Calculated properties

Formula	Space group	Case	Theory	Remark	Result
monoclinic HfTi2VO8	Cm	-	r2SCAN+D3(BJ)-ATM	-	maximum atom-resolved spin moment 0.799 Bohr magnetons
orthorhombic MnPt3O6	Cmmm	-	AM05	not the ground state; doubtful: the moment doesn't fit the electron count, so bands are partly filled on this k-mesh	maximum atom-resolved spin moment 4.444 Bohr magnetons
monoclinic WAlO4	C2/m	Ge_Al, 1 in 6	PBEsol	-	maximum atom-resolved spin moment 0.158 Bohr magnetons
monoclinic VPtSe3Te	Pm	two-dimensional crystal, 2 layers	HSE06+D3(BJ)	-	maximum atom-resolved spin moment 1.360 Bohr magnetons
tetragonal Hf3Cr2N5 (110) surface	I4/mmm	8.8 Å film	HSE06	-	maximum atom-resolved spin moment 3.279 Bohr magnetons
Zr2Ti2CrN5	R3m	neutral Zr vacancy (site 2 of 2), 40-atom cell	HSE06	-	maximum atom-resolved spin moment 2.583 Bohr magnetons
V3Se4	C2/m	(110) surface, 6.4 Å film	r2SCAN	not the ground state	maximum atom-resolved spin moment 2.281 Bohr magnetons
alpha-TeO2	P41212	Cr_Te, 1 in 8	PBEsol	doubtful: two programs disagree under PBEsol	maximum atom-resolved spin moment 1.506 Bohr magnetons
tetragonal KMnCl3 (100) surface	P4/mbm	10.3 Å film	PBEsol	not the ground state	maximum atom-resolved spin moment 4.443 Bohr magnetons
rhombohedral PdNiF6 (10-10) surface	R-3	4.3 Å film	HSE12	doubtful: the run may have ended in a false, metastable or unconverged electronic or spin state	maximum atom-resolved spin moment 2.370 Bohr magnetons
Na5MoNO4	Cmcm	S substituting for N, 1 in 4	PBEsol	doubtful: two programs disagree under PBEsol	maximum atom-resolved spin moment 0.465 Bohr magnetons
rhombohedral Ca2LaRuO6	R-3	-	r2SCAN	-	maximum atom-resolved spin moment 2.110 Bohr magnetons
tetragonal AgCuAsO4	I-4	-	PBEsol	-	maximum atom-resolved spin moment 0.496 Bohr magnetons
tetragonal CeCoSi	P4/nmm	-	PBEsol	-	maximum atom-resolved spin moment 0.618 Bohr magnetons
Ca2VO4	-	(010) thin film, about 14 Å thick (on the ordered crystal's own axes), with Pb for the outermost Ca	HSE06	-	maximum atom-resolved spin moment 0.854 Bohr magnetons
trigonal Fe2Ga2S5	P-3m1	-	r2SCAN+rVV10	not the ground state	maximum atom-resolved spin moment 3.562 Bohr magnetons
monoclinic Gd2O3	C2/m	-	PBEsol+SOC	doubtful	maximum atom-resolved spin moment 6.741 Bohr magnetons; highest atom-resolved orbital moment mL in absolute value 0.017 Bohr magnetons
monoclinic Ti2VO5	C2/c	-	r2SCAN+rVV10	-	maximum atom-resolved spin moment 1.986 Bohr magnetons
Co3NiO8	R-3m	sheet, 2 layers	HSE06	-	maximum atom-resolved spin moment 1.066 Bohr magnetons
Y2FeC2	C2/m	-	r2SCAN	-	maximum atom-resolved spin moment 1.915 Bohr magnetons
orthorhombic Mo2RhCo5	Amm2	-	HSEsol	-	maximum atom-resolved spin moment 1.681 Bohr magnetons
tetragonal GdZnAsO	P4/nmm	-	PBEsol+SOC	-	maximum atom-resolved spin moment 6.720 Bohr magnetons; highest atom-resolved orbital moment mL in absolute value 0.028 Bohr magnetons
NiV2O6	C2/c	(001) surface, 8.0 Å film	HSE06	-	maximum atom-resolved spin moment 1.749 Bohr magnetons
wurtzite ZnO	P63mc	Mo substituting for Zn, 1 in 18	PBEsol	doubtful: the result may have an error that comes from the set-up or the analysis	maximum atom-resolved spin moment 1.117 Bohr magnetons